Task: estimate the DFT (r2SCAN) result for sodium cadmium protactinium sulfide (Na2CdPaS4) (P2/m).
Answer: calculated E_gap 0.70 eV

Q: What does G₀W₀@r2SCAN, plus r2SCAN's shift by spin-orbit coupling give for FeGa3 intermetallic (P42/mnm) (at the r²SCAN equilibrium geometry)?
A: The calculated E_gap is 0.65 eV.

Task: estimate the hybrid DFT (HSE06) result for iron aluminum silicide (FeAl2Si2) (C2/m).
Answer: calculated E_gap 0.00 eV

Task: estimate the GW (G₀W₀@HSE06) result for Cu2ZnSnSe2S2 (Fmm2).
Answer: calculated E_gap 1.14 eV

Q: What does hybrid DFT (HSE06) give for sodium silver indium chloride (NaAgInCl6) (P312)?
A: The calculated E_gap is 0.44 eV.

Task: estimate the hybrid DFT (HSE06) result for a random alloy of Bi0.467As1.533Te3 (R-3m).
Answer: calculated E_gap 0.84 eV

Q: What does GW (G₀W₀@r2SCAN) give for Ag3SbSe2S2 (C2)?
A: The calculated E_gap is 1.14 eV.

Q: What does hybrid DFT (HSE06) give for strontium lanthanum rhodium oxide (SrLaRh2O6) (Pmn21)?
A: The calculated E_gap is 0.52 eV.

Q: What does GW (G₀W₀@r2SCAN) give for silver bismuth oxide (Ag4Bi2O5) (Pnna)?
A: The calculated E_gap is 2.97 eV.

Task: estimate the hybrid DFT (HSE06) result for Sr4SbSe2 (Cmcm).
Answer: calculated E_gap 0.63 eV

Q: What does GW (G₀W₀@r2SCAN) give for Ag2In2Te3S (C2)?
A: The calculated E_gap is 1.20 eV.

Task: estimate the hybrid DFT (HSE06) result for barium iron ruthenium oxide (Ba3Fe2RuO9) (P-3m1).
Answer: calculated E_gap 1.00 eV

Q: What does r2SCAN+rVV10 give for Y2OCl2 (C2/m)?
A: The calculated E_gap is 0.57 eV.

Task: estimate the r2SCAN+U result for Mn3In2O8 (P-1).
Answer: calculated E_gap 0.00 eV

Task: estimate the hybrid DFT (HSE06) result for cesium silver actinium fluoride (Cs3Ag2AcF9) (P-3m1).
Answer: calculated E_gap 0.38 eV

Task: estimate the hybrid DFT (HSE06) result for rubidium barium iron hydride (RbBaFeH6) (F-43m).
Answer: calculated E_gap 3.28 eV